Computed values

| crystal | symmetry | case | theory | result | observed |
|---|---|---|---|---|---|
| CrAg3Se4 | P-43m, cubic | Ag-site Hg (Hg(Ag)), 1 in 12 | HSE06 | total magnetization of the cell 5.779 Bohr magnetons; max. atomic spin moment m_s 2.622 Bohr magnetons | - |
| HfI4 | P-1, triclinic | neutral H interstitial (H(i)), 30-atom cell | rVV10 | total magnetization of the cell 1 Bohr magnetons; max. atomic spin moment m_s 0.196 Bohr magnetons | - |
| In3AlO6 | P-6m2 | - | r2SCAN+rVV10 | volume 12.1 A^3/atom | - |
| W2AlInO8 | Cm, monoclinic | - | HSE12 | theoretical bandgap 2.40 eV | - |
| Mn2FePtNi6Pd2 | P1 | - | r2SCAN | D_calc 10.32 g/cm³; mean NN distance 2.529 Å; lattice constant a 5.185 Å; b-axis lattice constant 5.195 Å; c 6.338 Å; average nearest-neighbor distance around Ni (CN = 12) 2.591 Å | - |
| Ag2Cd4InGaSe8 | Amm2, orthorhombic | - | AM05 | theoretical bandgap 0.39 eV | - |
| ordered Hf0.5Zr0.5O2 | I4_1md, tetragonal | neutral Hf vacancy (V(Hf)), 48-atom cell | r2SCAN+D3(BJ)-ATM | total magnetization of the cell 4 Bohr magnetons; max. atomic spin moment m_s 0.785 Bohr magnetons | - |
| CdSe | Pmmn, orthorhombic | Se-site S (S(Se)) (site 1 of 2), 1 in 12 | HSE06 | theoretical maximum gap around the Fermi energy 1.604 eV; theoretical HOMO-LUMO gap 1.604 eV | undoped CdSe (phase not stated): band gap 1.74 eV (direct, approximate) |